Simulation summary

Calculations on antifluorite potassium hexachlorostannate(IV) ((001) in-plane biaxial strain of -1%) with PBEsol yield a calculated smallest direct gap of 2.268 eV.
Calculations on Y₃As₄ (space group I-43d, #220) with PBEsol yield a formation energy of -1.15 eV per atom.
With HSE06+D3(BJ), we obtain for In₃Te₄ (space group R-3m, #166) (shear strain of +2.25% between the [11-20] and [0001] directions) a density of states within about 0.2 eV of the Fermi level of 0.184 states/eV per atom, an energy relative to the unstrained cell of 0.929 meV/atom and a shear stress of 0.449 GPa.
Calculations on Y3NbO7 (space group Pnma) (on the lattice of La3NbO7) with PBEsol yield a calculated smallest direct gap of 2.910 eV.
With PET-MAD-S 1.6 (machine-learned potential), we obtain for Sn₃Ge₃C₂ (space group R3m, #160) a lowest optical phonon at the zone centre (negative if imaginary) of -25.70 cm⁻¹.
Calculations on Fe₃As (space group P6₃/mmc, #194) (parallel magnetic moments) with SOGGA yield a net magnetic moment of 1.48 μB per atom.
With r2SCAN, we obtain for MgHgSn2Sb4 (space group I-4) a density of 5.654 g/cm³, a mean distance to the nearest neighbour of 2.822 Å, a lattice constant a of 6.562 Å, a lattice constant c of 38.86 Å and a mean distance from the Hg site to its 4 nearest neighbours of 2.820 Å.
With WC, we obtain for CaC2 (space group I4/mmm) (-3.6% biaxial strain in the (110) plane, other dimensions held) a hole mass (harmonic mean over directions) of 1.784 m_e.
With MS1, we obtain for Pb₂FeAsO₆ (space group Fm-3m, #225) (remark: not the ground state) a volume of 11.9 Å³ per atom.
Calculations on BaPt3Cu2 (space group P6/mmm) with r2SCAN yield a lattice constant a of 5.517 Å, a lattice constant c of 4.105 Å, a density of 13.04 g/cm³, a mean distance to the nearest neighbour of 2.696 Å, a shortest distance from Ba to its first shell of neighbours of 3.185 Å and a longest distance from Ba to its first shell of neighbours of 3.438 Å.
Calculations on Pd₄Ag₂ZnGa (space group P4/mmm, #123) with optB86b-vdW yield a volume of 15.1 Å³ per atom.
Calculations on AsS₂ (space group C2/m, #12) with r²SCAN+D3(BJ) yield a volume of 20.6 Å³ per atom.